Simulation summary

Calculations on Ca<sub>3</sub>Zr<sub>3</sub>Te<sub>3</sub>S<sub>2</sub>O<sub>16</sub> (space group P1, #1) (middle dopant–dopant configuration) with rev-vdW-DF2 (remark: doubtful: it includes the strain energy of another functional's geometry) yield a pair association energy (negative favors association) of -0.080 eV. Calculations on a (010)-oriented surface of double perovskite La2NiRuO6 (8.5 Å film) with HSE06 yield a surface energy σ of 1.27 J/m². Calculations on YPd<sub>2</sub>Ga(110) (space group Pnma, #62) (7.6 Å slab) with optPBE-vdW yield a density of states within about 0.2 eV of the Fermi energy of 0.536 states/eV per atom. With optB88-vdW, we obtain for an Al substitutional on Ga (Al<sub>Ga</sub>) in Ba<sub>2</sub>Au<sub>6</sub>ZnGa (space group R-3m, #166) (1 out of 4) (remark: doubtful: it includes the strain energy of another functional's geometry) a substitutional energy of -0.79 eV. Calculations on the (100) surface of Rb5Cl4I (space group C2/m) (6.8 Å film) with HSE06 yield an electron affinity of 1.57 eV. Calculations on VWSn(101) (space group I4/mmm, #139) (9.4 Å slab) with r2SCAN+SOC yield a density of states within about 0.2 eV of the Fermi energy of 0.849 states/eV per atom. With HSE06, we obtain for a W substitutional on vanadium (W<sub>V</sub>) (13-fold site) in V<sub>3</sub>Pd<sub>2</sub> (space group I4/mmm, #139) (1 out of 15) a substitutional energy of 0.62 eV. Calculations on Y<sub>2</sub>STe<sub>2</sub> (space group R3m, #160) with rev-vdW-DF2 yield a cell volume per atom of 30.9 Å^3/atom.